GaCu2NiSc4 (space group #166), (11-20) surface, 6.8 Å film by DFT (r2SCAN) → average nearest-neighbor distance 2.682 Å, z_max − z_min of the slab's atomic positions 5.046 Å, minimum interatomic distance 2.517 Å
Co2Ir (space group #12), (100) surface, 8.9 Å film by DFT (r2SCAN) → average nearest-neighbor distance 2.423 Å, z_max − z_min of the slab's atomic positions 7.840 Å, minimum interatomic distance 2.307 Å
Cu2La2O5 (space group #55), (100) surface, 10.8 Å film by DFT (r2SCAN) → average nearest-neighbor distance 2.030 Å, z_max − z_min of the slab's atomic positions 10.58 Å, minimum interatomic distance 1.858 Å
CsCNSe (space group #62), (010) surface, 6.3 Å film by DFT (r2SCAN) → average nearest-neighbor distance 1.831 Å, z_max − z_min of the slab's atomic positions 3.553 Å, minimum interatomic distance 1.181 Å
Ni3PtCo2 (space group #166), (0001) surface, 18.5 Å film by DFT (r2SCAN) → average nearest-neighbor distance 2.490 Å, z_max − z_min of the slab's atomic positions 16.70 Å, minimum interatomic distance 2.469 Å
Fe5Si (space group #123), (101) surface, 10.6 Å film by DFT (r2SCAN) → average nearest-neighbor distance 2.425 Å, z_max − z_min of the slab's atomic positions 9.963 Å, minimum interatomic distance 2.375 Å
GaInAs2 (space group #38), (110) surface, 8.7 Å film by DFT (PBEsol) → average nearest-neighbor distance 2.573 Å, z_max − z_min of the slab's atomic positions 8.240 Å, minimum interatomic distance 2.430 Å
KRbSe5 (space group #8), (010) surface, 16.8 Å film by hybrid DFT (HSE06) → average nearest-neighbor distance 2.646 Å, z_max − z_min of the slab's atomic positions 16.69 Å, minimum interatomic distance 2.327 Å
Ac2Cu2O5 (space group C2/m), (001) surface, 9.8 Å film by DFT (r2SCAN) → average nearest-neighbor distance 2.015 Å, z_max − z_min of the slab's atomic positions 7.368 Å, minimum interatomic distance 1.835 Å
InZn2Hf3, (101) film, about 12 Å thick ({301} on the underlying tetragonal axes), with Cu for the outermost Zn by DFT (PBEsol) → average nearest-neighbor distance 2.816 Å, distance between the outermost atomic planes 10.23 Å, shortest interatomic distance between a substituted site and the remainder of the film 2.696 Å
Sn2Si5C (space group Cm), (010) surface, 5.8 Å film by DFT (r2SCAN) → average nearest-neighbor distance 2.177 Å, z_max − z_min of the slab's atomic positions 5.140 Å, minimum interatomic distance 1.771 Å
AuAg5Zn6 (space group C2/m), (100) surface, 6.8 Å film by DFT (r2SCAN) → average nearest-neighbor distance 2.727 Å, z_max − z_min of the slab's atomic positions 4.727 Å, minimum interatomic distance 2.716 Å